Measurements on MnN (θ, tetragonally distorted rocksalt, I4/mmm) find an ordered moment of 3.3 μB (for Mn, 298 K, neutron powder diffraction). We ran hybrid DFT (HSE06) on MnN (space group I4/mmm) and found that its density of electronic states g(E) within roughly 0.4 eV on either side of the Fermi level is 0.215 states/eV per atom and its maximum spin magnetic moment on a single atom is 3.567 Bohr magnetons.

We ran rev-vdW-DF2 on a neutral S monovacancy (VS) (site 6 of 7) in ZrMo3S7Te (space group P3m1) (36-atom cell) and found that its density of electronic states g(E) within roughly 0.4 eV on either side of the Fermi level is 0.284 states/eV per atom.

When MoPd12Sn3 (space group P4/mmm) is calculated with MS0, the density of electronic states g(E) within roughly 0.4 eV on either side of the Fermi level is 0.425 states/eV per atom, the spin polarization ratio near the Fermi energy is 21.92 % and the maximum spin magnetic moment on a single atom is 1.025 Bohr magnetons.

When ZrTa2MoSiGe (space group C2) is calculated with DFT (PBEsol), the density of electronic states g(E) within roughly 0.4 eV on either side of the Fermi level is 0.697 states/eV per atom and the ΔE_mix vs. Fmm2 ZrTa2MoSi2 and Fmm2 ZrTa2MoGe2 is 5.796 meV atom⁻¹.

We ran HISS on Zn substituting for Mg in Mg2WPd9 (space group P4/mmm) (1 in 8) and found that its density of electronic states g(E) within roughly 0.4 eV on either side of the Fermi level is 0.334 states/eV per atom.

We ran HSE06+D3(BJ) on AuAs2OF11 (space group P1) (close pair) and found that its density of electronic states g(E) within roughly 0.4 eV on either side of the Fermi level is 0.000 states/eV per atom.

When a neutral Ta monovacancy (VTa) in Hf2TaSe4Te2 (space group P3m1) (36-atom cell) is calculated with HSE06+D3(BJ), the density of electronic states g(E) within roughly 0.4 eV on either side of the Fermi level is 0.199 states/eV per atom.

We ran BEEF-vdW on Sb substituting for Sn in SnGe11 (space group R3) (1 in 4) and found that its density of electronic states g(E) within roughly 0.4 eV on either side of the Fermi level is 0.163 states/eV per atom.

We ran DFT (PBEsol) on Pt substituting for Ru in BaRu4Sb12 (space group Im-3) (1 in 8) and found that its density of electronic states g(E) within roughly 0.4 eV on either side of the Fermi level is 0.456 states/eV per atom.

When Al substituting for Ga (next to 8 Ga, 2 Mg and 2 Zn) in MgZnGa6 (space group P4/mmm) (1 in 24) is calculated with HISS, the density of electronic states g(E) within roughly 0.4 eV on either side of the Fermi level is 0.313 states/eV per atom.

When MnPdAl2 (space group P4/mmm) is calculated with WC, the density of electronic states g(E) within roughly 0.4 eV on either side of the Fermi level is 0.499 states/eV per atom, the spin polarization ratio near the Fermi energy is -22.13 % and the maximum spin magnetic moment on a single atom is 2.299 Bohr magnetons.

When a neutral Y-on-Ni antisite defect (YNi) (site 2 of 4) in Y3Ni8Ag (space group Cm) (36-atom cell) is calculated with HSEsol, the density of electronic states g(E) within roughly 0.4 eV on either side of the Fermi level is 0.447 states/eV per atom.

We ran rMS-RPBEl on Hg replacing In (HgIn) in InCrO2 (space group R-3m) (1 in 7) and found that its density of electronic states g(E) within roughly 0.4 eV on either side of the Fermi level is 0.223 states/eV per atom, its spin polarization ratio near the Fermi energy is 81.16 %, its total magnetic moment per cell is 20.18 Bohr magnetons and its maximum spin magnetic moment on a single atom is 2.851 Bohr magnetons.

We ran HISS on Hf4InGaN2 (space group P-6m2) and found that its density of electronic states g(E) within roughly 0.4 eV on either side of the Fermi level is 0.266 states/eV per atom.

We ran DFT (PBEsol) on pyrite iridium oxide and found that its density of electronic states g(E) within roughly 0.4 eV on either side of the Fermi level is 0.609 states/eV per atom.

When MgLa14Bi (space group P4/mmm) is calculated with HSE12, the density of electronic states g(E) within roughly 0.4 eV on either side of the Fermi level is 1.023 states/eV per atom.